First-principles data

crystal & symmetry & method & formation energy [eV/atom] \\
\hline
Cu$_{2}$Ni$_{2}$O$_{5}$ & P-3m1, #164 & r2SCAN+U & -0.8 \\
MgSn$_{3}$Te$_{4}$ & Pm-3m, #221 & r2SCAN+rVV10 & -0.4 \\
Cu5AlO4 & R-3m & DFT (r2SCAN) & -1.1 \\
Au2O3Se3S & P1 & r2SCAN+rVV10 & -0.6 \\
MnFeGa$_{2}$Rh$_{4}$O$_{12}$ & P-6m2, #187 & hybrid DFT (HSE06) & -1.4 \\
half-Heusler LaPtBi & - & DFT (r2SCAN) & -1.2 \\
MnFeNi$_{2}$B$_{2}$ & P-42m, #111 & DFT (PBEsol) & -0.3 \\
MgAuInSe$_{2}$ & P-3m1, #164 & r2SCAN+rVV10 & -0.8 \\
K$_{2}$LiSb$_{3}$O$_{9}$ & P-3, #147 & DFT (r2SCAN) & -1.7 \\
Ta$_{3}$C & Immm, #71 & DFT (r2SCAN) & -0.3 \\
W$_{3}$SiN$_{5}$ & P-3, #147 & DFT (r2SCAN) & -0.7 \\
SrV2H7 & C2/c & DFT (r2SCAN) & -0.4 \\